Calculated properties

According to GGA-PBE, a boron dopant on a silicon site in Pt2Ti2GeSi in R3m, #160 (sublattice concentration 1/4) (remark: doubtful: it includes the strain energy of another functional's geometry) has a substitution energy of 3.04 eV.
At the r²SCAN level, an arsenic dopant on a lead site (8-fold site) in shandite Pb2Ni3S2 (sublattice concentration 1/8) shows a substitution energy of 0.79 eV.
At the GGA-PBEsol level, a zinc dopant on a copper site in nickel copper silicide NiCuSi in F-43m, #216 (sublattice concentration 1/8) shows a substitution energy of -0.34 eV.
According to PET-OMat-S (machine-learned potential), a silicon dopant on a germanium site in SnZn2GeO6 in R3, #146 (sublattice concentration 1/4) has a substitution energy of -2.46 eV.
According to GGA-PBEsol, a silicon dopant on an aluminum site in lanthanum yttrium aluminum oxide LaYAl2O6 in R32, #155 (sublattice concentration 1/8) has a substitution energy of 3.29 eV.
According to GGA-PBE, Ga substituting for Co in Fe7Co in Im-3m (1 in 4) has a substitution energy of -0.30 eV.
At the optB88-vdW level, a carbon dopant on a nitrogen site (next to 2 In and 4 Sc) in scandium indium nitride Sc4InN5 in C2/m, #12 (sublattice concentration 1/15) (remark: doubtful: it includes the strain energy of another functional's geometry) shows a substitution energy of 4.15 eV.
According to PBEsol+D3, an indium dopant on a tin site in potassium rubidium tin oxide KRbSn2O3 in R-3m, #166 (sublattice concentration 1/8) (remark: doubtful: it includes the strain energy of another functional's geometry) has a substitution energy of 0.99 eV.
At the PBE+D3(BJ) level, an antimony dopant on a tellurium site (site 1 of 3) in W2Nb2Se5Te3 in P3m1, #156 (sublattice concentration 1/9) shows a substitution energy of 1.21 eV.
According to GGA-PBEsol, a bismuth dopant on a rhenium site in ReMoS2Te2 in Imm2, #44 (sublattice concentration 1/4) has a substitution energy of 2.42 eV.
According to GGA-PBE, a gallium dopant on a tin site in SnPbSSe in R3m, #160 (sublattice concentration 1/7) (remark: doubtful) has a substitution energy of 0.31 eV.
According to r2SCAN+D3(BJ), an antimony dopant on a tellurium site (site 2 of 2) in Mo2SSe2Te in P3m1, #156 (sublattice concentration 1/6) has a substitution energy of 0.91 eV.